Simulation summary

cyclo[C(CHCH3)CHCHCHCH]* + * → cyclo[C(CHCH2)CHCHCHCH]* + H* over Rh(111) by optB88-vdW//rev-vdW-DF2 (remark: not checked against measurements) → ΔE_rxn (species adsorbed separately) -0.04 eV
an isolated pair of neutral Ar and La atoms, lowest electronic state found, the interaction energy over the bare nuclei's repulsion by scalar-relativistic r²SCAN (remark: not checked against measurements) → screening function φ(0.25 Å) 0.176, screening function φ(0.3 Å) 0.137, screening function φ(0.35 Å) 0.107, screening function φ(0.4 Å) 0.0863, screening function φ(0.45 Å) 0.0708, screening function φ(0.5 Å) 0.0587
α-Si3N4, substitutional La impurity at the Si site, Wyckoff position 6c, coordinated by 4 N at an average distance of 1.74 Å by DD-RSH-CAM (remark: the carriers may be the host's own; this method missed its lab check on levels) → 300 K emission peak width (FWHM) for capture of a CBM electron by the 0 charge state 0.76 eV
•C≡Si3 center with H added close to the interface of SiO2 with (11-20)-oriented 4H-SiC, site 0.9 Å into 4H-SiC from slab interface 1 by HISS (remark: one site in one model; a lower structure may be missing; the same calculation in HSE06 missed its lab check) → E_bind of H (isolated-atom reference, positive = stable against loss of the atom), same charge 0 with and without the atom 4.49 eV, binding energy with respect to free atomic hydrogen (positive when bound) for EF at the valence band edge of 4H-SiC 4.49 eV, energy cost of removing the bound H as a free atom with EF at mid-gap of 4H-SiC 4.49 eV, hydrogen binding energy referenced to the isolated atom in the n-type limit (Fermi energy at the CBM of 4H-SiC, positive if favorable) 3.15 eV
AlN, aluminum–nitrogen divacancy, charge +3, spin 3/2, about Cs symmetry, nucleus: Al with 4 N at 1.87 to 1.90 Å, 1.9 Å from the atom with the most spin, mean of 2 alike by HSE06 (remark: a state with opposed spins is lower; the ground state is unsure) → ²⁷Al CQ 4.18 MHz, ηQ 0.29, local spin population from Voronoi analysis 0.003 electrons, atomic s spin population ρs (PAW sphere) -0.003 electrons, p-orbital spin population in the atom's PAW sphere -0.004 electrons, d contribution to the site's PAW-sphere spin magnetisation 0.004 electrons
Si, defect pair of Pt on a lattice site and Na at an interstitial site, overall spin moment 0 μB when the defect charge is +1, 1 μB when it is 0 by DD-r²SCAN (remark: the spin is unsure; other motions may carry the capture; the carrier changes its orbital on the way; such barriers missed their lab check, and real ones can be far lower) → Marcus hole-capture barrier, q = 0 0.23 eV
reaction Ru(cymene)(tmm)(g) + 14 HCOOH(g) → Ru(s) + 28 CO(g) + 24 H2(g), cymene: p-cymene, tmm: trimethylenemethane by rev-vdW-DF2 (remark: this method missed its lab check, putting depositions too far uphill) → ΔEel for the reaction 35.13 eV, reaction free energy at 200 °C with each gas at 1 bar 4.45 eV, reaction free energy at 300 °C with each gas at 1 bar -0.65 eV, reaction free energy at 400 °C with each gas at 1 bar -5.78 eV
dissociative electron attachment to gas-phase SiOClBr yielding SiOBr⁻ + Cl by r²SCAN-D4//ωB97X-D3(BJ) (remark: not checked against measurements) → thermodynamic threshold (T = 0 K) 1.15 eV
splitting of LuI(g) into atomic lutetium and atomic iodine by ωB97M-V//ωB97X-D3(BJ) (remark: not checked against measurements; includes a large, rough spin-orbit shift; an atom's spin-orbit lowering may be too small) → dissociation energy at 0 K 3.93 eV
wurtzite-type GaN with indium substituted on 50% of the cation sites, zero pressure, one Ga24In24N48 SQS by r²SCAN+rVV10 (remark: not checked against measurements) → thickness-mode electromechanical coupling coefficient kt² 3.4 %
CO2* dissociation to CO* + O* at the (110) surface of molybdenum by harmonic transition-state theory on r²SCAN+rVV10//rev-vdW-DF2 (remark: the same calculation in rev-vdW-DF2 missed its lab check on barriers) → log₁₀ of the forward rate constant kf (s⁻¹) at 200 °C 10.6, log₁₀ of the forward rate constant kf (s⁻¹) at 300 °C 11.2, log₁₀ of the forward rate constant kf (s⁻¹) at 400 °C 11.5, log₁₀(k_−1/s⁻¹), reverse step, per site with θ = 1 for each reacting adsorbate, T = 300 °C -3.8, reactive sticking coefficient at 300 °C (log10) 0.0
amorphous SiO2 surface with an OH density of 4.1 nm⁻², reaction O-H* + Ru(tmm)(CO)3 → O-Ru(CO)3(tmm·H)* (Ru(tmm)(CO)3 = tricarbonyl(trimethylenemethane)ruthenium) at a full inhibitor layer of 1,2,4-triazole (bound by triazole + OH* → C2H2N3* + H2O; 3.4 per nm²), 1.45 nm² surface unit cell by ωB97M-V//r²SCAN+rVV10 (remark: not checked against measurements; an unconfirmed saddle; one patch of a glass that a learned potential made; the slab has a lower form) → energy of the transition state with respect to the separated reactants 1.53 eV, activation energy from the adsorbed state 2.17 eV, increase in TS energy caused by the inhibitor, relative to the uninhibited surface, each at its best site 1.40 eV
amorphous In-Ga-Zn oxide (In:Ga:Zn = 4:1:1), Zn atom (bonded to 4 O; 2.58 Å from the defect) at interstitial H (charge +1; as a hydroxyl; nearest metals In at 2.3 Å, In at 2.6 Å, Zn at 2.6 Å, In at 2.6 Å and In at 2.8 Å) by LAK on r²SCAN geometries (remark: such values missed their lab check; a learned potential made the glass) → ⁶⁷Zn NQCC (C_Q) -28.1 MHz
the gas-phase dissociative ionization e⁻ + HfCl2(NH2) → HfCl(NH2) + Cl⁺ + 2 e⁻ by r²SCAN-D4//ωB97X-D3(BJ) (remark: not checked against measurements; the spin-orbit correction may lower a closed shell slightly too much) → thermodynamic threshold (T = 0 K) 18.53 eV
a-InGaZnO (In:Ga:Zn = 3:1:1), In atom (with a share of the trapped electrons; neighbours O at 2.11, 2.24, 2.27 and 2.31 Å; nearest metal In at 2.85 Å; 1.9 Å from the defect) at an O vacancy (charge 0; the missing O was bonded to 4 In; nearest metals In at 1.9 Å, In at 2.0 Å, In at 2.6 Å, In at 2.6 Å and In at 3.6 Å) by r2SCAN (remark: a learned potential made the glass) → gain ΔNs in sphere-integrated s-state occupation, referenced to the same atom in the defect-free system 0.13
gaseous ZrEt(OMe)3 by PBE0-D3(BJ) → Zr-C bond distance, center to ligand 2.242 Å, Zr-O bond distance, center to ligand 1.922 Å, IAO net atomic charge on the central zirconium atom 1.55 e, net atomic charge of the central zirconium atom by Bader partitioning 2.51 e